Computed values

With HSE, we obtain for MnSi2 in No. 123 a net moment of 0.30 μB per atom. With MS0, we obtain for NaRhF6 in No. 148 (-2.4% biaxial strain in the (0001) plane, other dimensions held) a net moment of 0.25 μB per atom.